When K2CaSnS4 (I-42m) is calculated with r2SCAN+rVV10, the energy separation ΔE to the next valence band is 0.00 eV. We ran r2SCAN+rVV10 on C12H11ClN4O (P-1) and found that its energy separation ΔE to the next valence band is 0.12 eV. We ran DFT (r2SCAN) on y-Y2Si2O7 and found that its energy separation ΔE to the next valence band is 0.06 eV. We ran r2SCAN+rVV10 on In3AsTe3 (Cm) and found that its energy separation ΔE to the next valence band is 0.63 eV. When Cs3ZnCl5 (I4/mcm) is calculated with r2SCAN+rVV10, the energy separation ΔE to the next valence band is 0.00 eV. When Ba3CaTiWO9 (P6_3mc) is calculated with DFT (r2SCAN), the energy separation ΔE to the next valence band is 0.00 eV. When Ag2GaBS4 (I-4) is calculated with DFT (r2SCAN), the energy separation ΔE to the next valence band is 0.48 eV. When CuZrNS (R-3m) is calculated with DFT (r2SCAN), the energy separation ΔE to the next valence band is 0.00 eV.